Computed values

Crystal; Symmetry; Case; Functional; Remark; Result
Ga-Zn-O in the amorphous phase (Ga:Zn at. ratio 1:1); -; "Zn atom (neighbours O at 1.93, 1.97 and 1.99 Å; H at 1.80 Å; nearest metal Zn at 2.98 Å; 1.8 Å from the defect) at an O vacancy holding two H (charge +1; as two H on metals; the missing O was bonded to 2 Ga and 1 Zn; nearest metals Ga at 2.0 Å, Zn at 2.0 Å, Ga at 2.4 Å, Zn at 3.1 Å and Ga at 3.2 Å)"; LAK on r2SCAN geometries; "a learned potential made the glass; the structure isn't a minimum in HSE06; this form is never the stable one in HSE06"; "atomic s spin population ρs in the PAW sphere 0.027 electrons; p-projected spin density integrated over the atomic PAW sphere 0.034 electrons; local d spin magnetization in the PAW sphere 0.021 electrons"
monoclinic HfO2; P21/c; Sn on Hf's site next to a vacancy of O, charge -1, spin 1/2, on the O site with 3 Hf at a mean 2.08 Å, about C1 symmetry, nucleus: Sn with 3 O at 2.12 to 2.44 Å, part of the defect and with the most spin; DD-PBE0 on HSE06 geometries; the isotropic part lacks core polarization; "isotropic ¹¹⁹Sn hyperfine coupling constant A_iso -9466 MHz; anisotropic part (A∥ − a)/2 of the ¹¹⁹Sn hyperfine interaction -305 MHz"
Ta-substituted β-Ga2O3 (C2/m, Ta on Ga sites, Ta/(Ta+Ga) = 4.17 at.%, 1.6×10²¹ cm⁻³); -; periodic array of neutral dopants, site beside 6 O, at the undoped r2SCAN lattice, site symmetry m; r2SCAN; not checked against measurements; "mean radius R1 of the first coordination shell of Ta 2.050 Å; smallest interatomic separation between Ta and its nearest neighbors (NN) 1.964 Å; longest Ta nearest-neighbor bond length 2.142 Å; Ta displacement from the substitutional site 0.05 Å; net magnetic moment per dopant 1 μ_B; average bond length of the replaced host atom before doping 1.998 Å"
Bi-doped Cu Σ5 (210)[001] symmetric tilt grain boundary (fcc); -; A = 0.86 nm² per solute; r2SCAN; not checked against measurements; free surface segregation energy E_seg (bulk Cu substitutional reference, as-cleaved solute site, exothermic negative) -3.27 eV
BPSG (Si28B6P4O75 model, Si:B:P = 14:3:2); -; reaction Si-O + H2 → Si-H + H-O of one molecule with one Si-O bond, one 1.62 Å bond screened for low product energy, nearest neighbours 4 O for the attacked Si and 1 B plus 1 Si for the leaving O, whose bond angle is 121°; PBE0-D3(BJ) on r2SCAN+rVV10 geometries; "the same calculation in r2SCAN+rVV10 missed its lab check on reaction energies; the glass is a bond-switching model; other bonds change too; includes a lasting rearrangement of the glass"; product-state energy with the free molecule plus empty glass as the zero of energy (negative = more stable) 0.40 eV
amorphous SiOCN with 11 at.% H (Si40O40N18C10H14 model); -; reaction Si-N + NH3 → Si-NH2 + H-N of one molecule with one Si-N bond, attack on Si with 1 O, 2 N and 1 C ligands, at one bond of length 1.8 Å selected for a low TS, leaving N bridging 3 Si at 111° and 131° relative to the bond; PBE0-D3(BJ) on r2SCAN+rVV10 geometries; the glass is a bond-switching model; "theoretical band gap at Γ of the host cell before the molecule is added 6.46 eV; theoretical zone-centre energy gap of the cell before the neighbouring molecule reacts 6.44 eV; theoretical band gap Eg at Γ for the transition structure 5.75 eV; theoretical cell bandgap at the Γ point after the reaction 6.51 eV"
glassy InGaZnO4; -; "O atom (bonded to 1 In, 1 Ga and 2 Zn; 3.23 Å from the defect) at an O vacancy (charge 0; the missing O was bonded to 1 In and 2 Zn; nearest metals Zn at 1.9 Å, In at 1.9 Å, Zn at 2.3 Å, Ga at 2.8 Å and Ga at 3.0 Å)"; r2SCAN; "such values missed their lab check; a learned potential made the glass"; "¹⁷O NMR quadrupolar coupling parameter C_Q 3.80 MHz; asymmetry parameter η of the electric field gradient tensor 0.33"
amorphous Al2O3 with 7.2 OH per nm²; -; "C atom (in a molecule with no bond to the surface; bonded to 2 C and S) of intact adsorbed PhSH, coverage 0.90 per nm²"; r2SCAN ΔSCF on r2SCAN+rVV10 geometries; "its lab check passed, but had no case like this; one small patch, and a learned potential made the glass; the surface is metastable, as it has a lower form"; carbon 1s ionisation energy referred to the adsorbate-free surface's vacuum level after calibration against a single measured line 291.01 eV
gas-phase reaction WOF4(PH3) → WOF4 + PH3; -; -; a collision-limit estimate on PBE0-D3(BJ); not checked against measurements; "log10(k∞,max/s⁻¹) at 200 °C 11.3; log10(k∞,max/s⁻¹) at 300 °C 12.1; log10(k∞,max/s⁻¹) at 400 °C 12.7"
polar orthorhombic ZrO2 (space group 29) with cation-site Sr at 3.12% and compensating O vacancies on 1.56% of the O sublattice; -; -1% biaxially strained (001) film, disorder represented by a single Zr31SrO63 SQS, concerted polarization flip via Pbcm as the oxygens pass between cations from one side of their plane to the other; r2SCAN+rVV10; not checked against measurements; "barrier height for polarization switching 127.9 meV per formula unit; energy difference between the reversed and initial states at fixed dopant positions -0.1 meV per formula unit; spontaneous polarisation along c, taken as half the switched charge 63.5 μC/cm²"
hydroxyl-terminated cubic bixbyite In2O3(111) carrying 3.4 bridging OH groups per nm², after 2.3 OH groups per nm² were each replaced by one Br; -; removal of one surface atom as InBr3(g), periodic surface cell, 1.78 nm² in area; RPBE//r2SCAN+rVV10; "not checked against measurements; an upper bound"; removal energy of the most easily removed site found, with surface species providing any ligands 5.42 eV
the reaction CHCHO* → C2H2* + O* on Rh(111); -; -; harmonic transition-state theory on rev-vdW-DF2; this method missed its lab check on barriers; "200 °C forward rate constant, log10(k/s⁻¹) 0.0; 300 °C forward rate constant, log10(k/s⁻¹) 2.2; 400 °C forward rate constant, log10(k/s⁻¹) 3.8; log10 of the reverse reaction rate per site in s⁻¹ at unit coverages and 300 °C -0.5"
wurtzite zinc oxide; -; Cd_Zn, charge q = 0, n_def = 1×10²⁰ cm⁻³; r2SCAN + T-matrix and Boltzmann transport; this method missed its lab check; "κL (⊥ c, 300 K) 32.4 W/mK; κph(300 K) along c 36.5 W/mK"
intermediate in the aqueous cleavage of the B-O bond of B(OH)F-OSi(OH)3 (a cluster model of borosilicate glass) by OH⁻; -; "3 further explicit waters, etchant at 1 mol/L, associative path; at this point: adduct"; B3LYP-D4/C-PCM; -; B–O_LG distance (LG: leaving group) 1.459 Å
near-interfacial H_i defect in an a-SiO2/a-InGaZnO4 stack; -; 1.9 Å from interface 2 in a-InGaZnO4, bonded to 1 O for q = +1 and to 1 O for q = -1; TASK; "one site in one model; the H stays a proton, with its electrons on the stack's own atoms; the same calculation in HSE06 missed its lab check"; U_eff (q = 0) -1.97 eV
amorphous In-Ga-Zn-O (In:Ga:Zn = 1:3:6); -; "O atom (bonded to 1 In, 1 Ga and 1 Zn; 2.66 Å from the defect) at interstitial H (charge +1; as a hydroxyl; nearest metals Ga at 2.4 Å, In at 2.6 Å, In at 2.6 Å, Zn at 2.7 Å and Zn at 2.9 Å)"; LAK on r2SCAN geometries; "such values missed their lab check; a learned potential made the glass"; ¹⁷O NMR quadrupolar coupling parameter C_Q 4.70 MHz
t-phase ZrO2 (P42/nmc) with 3.12% Mg (cation-site basis) and 1.56% compensating O vacancies (O-site basis); -; stress-free, Zr31MgO63 SQS supercell, one configuration; PBEsol; not checked against measurements; "shortest cell edge in the pseudocubic setting 5.068 Å; pseudocubic lattice parameter bpc, with apc ≤ bpc ≤ cpc 5.068 Å; pseudocubic long-axis length 5.163 Å"
silicon; Fd-3m; magnesium replacing silicon at the Shockley partial of 90° character, Burgers vector 1/6⟨112⟩, line along ⟨110⟩, glide plane (111), core structure: glide set, with the double-period reconstruction, one defect per 15.4 Å of line; r2SCAN; -; "nearest-neighbour distance of Mg in the bulk, charge state -1 2.51 Å; Löwdin atomic charge on Mg in the bulk (q = -1) 1.37 e; Hirshfeld magnetic moment of Mg in the bulk in charge state -1 0.10 μ_B"
O-vacancy defect near the interface of an amorphous ZrO2 film on amorphous Al2O3; -; 0.1 Å into the amorphous Al2O3 from interface 1, total charge 0, reaction: the O vacancy + H2 → 2 H on its cations; r2SCAN; "one path at one site in one model; the H2 is bound to the site; a doubtful saddle; no saddle lies above both ends; not checked against measurements"; apparent reaction barrier measured from the isolated neutral site and gaseous H2 0.71 eV
the gas-phase reaction ZnH(SiMe3) → ZnH + SiMe3; -; -; a collision-limit estimate on PBE0-D3(BJ); not checked against measurements; "log10(k∞,max/s⁻¹) at 200 °C -11.6; log10(k∞,max/s⁻¹) at 300 °C -6.5; log10(k∞,max/s⁻¹) at 400 °C -2.9"
two-atom system of uncharged S and Au in free space; -; head-on impact, CM-frame energies, lowest electronic state obtained; scalar-relativistic CCSD(T); not checked against measurements; "distance of closest approach r0 at E = 1 eV 1.735 Å; distance of closest approach r0 at E = 3 eV 1.662 Å; distance of closest approach r0 at E = 10 eV 1.510 Å; distance of closest approach r0 at E = 30 eV 1.311 Å; distance of closest approach r0 at E = 100 eV 1.061 Å; distance of closest approach r0 at E = 300 eV 0.836 Å"
(CH3)3CNH2 on PF3-precovered Mo(110) (3.6 PF3/nm²); -; slab area 1.12 × 10⁻¹⁴ cm² per cell; optB88-vdW//rev-vdW-DF2; the same calculation in rev-vdW-DF2 missed its lab check on clean surfaces; "ΔE_ads (negative for stable adsorption) -1.88 eV; shift in adsorption energy vs. the clean surface (positive if weaker) -0.48 eV"
regular Si-Si bond with added 2 H near the interface of SiO2 on Si(001) (model 2); -; at a depth of 1.9 Å in the Si from interface 1; HSE06; one site in one model; "spin-only total magnetic moment of the supercell, charge state +1 1 μ_B; peak single-atom spin from Hirshfeld population analysis, on Si, in the +1 charge state 0.45 μ_B"
gas-phase ion-pair dissociation e⁻ + SiH3Cl → SiH3⁺ + Cl⁻ + e⁻; -; -; PBE0-D3(BJ)//ωB97X-D3(BJ); not checked against measurements; reaction threshold energy from thermochemistry at 0 K 9.24 eV